Calculated properties

At the HSE12s level, Mg4GeS2O3 (Cm, monoclinic) shows a calculated band gap of 2.97 eV. According to DFT (LDA), ZrSnS2Te2 (P3m1, trigonal) has a calculated band gap of 0.00 eV. At the DFT (PBEsol) level, ordered Mg0.5Zn0.5O (P-6m2, hexagonal) shows a calculated band gap of 1.16 eV. Measurements on Mg0.5Zn0.5O (alloy) find a band gap of 4.5 eV (film, metastable solid solution). At the r2SCAN+D3(BJ)-ATM level, Sc2In2Ga3N7 (R3m, rhombohedral) (fixed Sc2In2Al3N7 cell) shows a calculated band gap of 1.26 eV. According to hybrid DFT (HSE06), Ta2TiNi (P4mm, tetragonal) (fixed Zr2TiNi cell) has a calculated band gap of 0.00 eV. According to HSE06+D3(BJ), PdNb2S4Se2 (C2/m, monoclinic) (+1% strain along [010], no Poisson relaxation) has a calculated band gap of 0.00 eV. At the hybrid DFT (HSE06) level, NaInSe2 (I-42d, tetragonal) (fixed NaGaSe2 cell) shows a calculated band gap of 2.57 eV. According to hybrid DFT (HSE06), VCu (Pmma, orthorhombic) (fixed VPt cell) has a calculated band gap of 0.00 eV.